Computed values

| Compound | Symmetry | System | Method | Remark | Result |
|---|---|---|---|---|---|
| Ni3Si (trinickel silicide) | Pm-3m, no. 221 | gallium incorporated on the nickel sublattice, Δμi ≤ 0 and vacancy E_f ≥ 0 as the only bounds on the rich limits, no limits from other compounds | RPBE on r²SCAN geometries | not checked against measurements | solution energy (Ni-rich, Ga from bulk Ga) 0.23 eV; solution energy (Si-rich, Ga from bulk Ga) -0.34 eV |
| reconstructed bare monoclinic HfO2(001) with O then replaced by S at 11.4 per nm² | - | recoil ejection of Hf from the surface, kick along the outward normal to the Hf atom, which has 2 Hf-O and 5 Hf-S bonds to the surface and lies 1.36 Å below the highest atom, 1.06 nm² cell at 0 K, one trajectory after a recoil of 21.3 eV, the departing fragment being the kicked atoms with any ligands that hung on them, less any that have broken away | r²SCAN molecular dynamics | - | force pulling the departing fragment back (at 89.97 fs) 5.24 eV/Å; force pulling the departing fragment back (at 108.99 fs) 2.43 eV/Å; force pulling the departing fragment back (at 129.56 fs) 5.64 eV/Å; force pulling the departing fragment back (at 161.64 fs) 6.99 eV/Å; force pulling the departing fragment back (at 260.75 fs) 0.45 eV/Å; force pulling the departing fragment back (at 319.02 fs) -2.66 eV/Å |
| diamond cubic silicon | - | substitutional bismuth impurity paired with interstitial silicon, net spin moment: 1 μB for charge +2, 0 μB for charge +1, metastable defect configuration for charge +1 | HSE06 | one charge is never the lowest (negative U); it has rearranged away from the named sites; the pair isn't bound at some charges | mass-weighted displacement ΔQ between the charge states (+2/+1) 2.68 amu^½ Å; largest displacement of an atom between the charge states (+2/+1) 0.46 Å |
| reaction Ni(tmeda)Cl* → Ni(tmeda)* + Cl* on Al-terminated NiAl(100) | - | tmeda: tetramethylethylenediamine | rev-vdW-DF2 | this method missed its lab check | activation barrier from the adsorbed reactant 0.17 eV |
| Cl loss from MoCl5* to give MoCl4* and Cl* on the Si-terminated (110) facet of Mo3Si already carrying 14.8 H adatoms per nm² | - | simulation cell of 1.35 nm² in the surface plane | optB88-vdW//rev-vdW-DF2 | the same calculation in rev-vdW-DF2 missed its lab check on clean surfaces' barriers; the layer rearranges into a higher form than its reference, and a lower one may exist; a lower path, on which other bonds change too, may exist; any barrier to entering the layer is left out | energy of the transition state relative to the gas-phase reactant -2.65 eV |
| rs-GaN with 25 cation% Zn and 25 cation% Ge | - | fully relaxed, single Ga24Zn12Ge12N48 SQS | r2SCAN | the same calculation in r2SCAN+rVV10 missed its lab check | energy relative to the wurtzite phase 818.6 meV per formula unit |
| reaction Rh(cod)(Cp)* → Rh(cyclo[CH2CH2CHCHCH2CHCHCH])(Cp)* + H* on Rh(211) precovered with 11.2 H per nm² | - | 1.78 nm² cell, cod: 1,5-cyclooctadiene | r²SCAN+rVV10//rev-vdW-DF2 | the same calculation in rev-vdW-DF2 missed its lab check on clean surfaces' barriers; an adsorbate's ring lies on the surface, and has nearly left its metal; the barrier may be too high, as the path starts above the reactants' lowest state; the slab's lower magnetic state isn't used | activation barrier from the adsorbed reactant 0.52 eV |
| bare siloxane-terminated α-quartz SiO2(0001) | - | reaction MeOH → OMe* + H* (dissociative adsorption), periodic cell with a 1.44 nm² cross section | HSE06-D3(BJ)//r²SCAN+rVV10 | not checked against measurements | reaction energy (from the separated reactants to the product, at the best site found) -0.71 eV |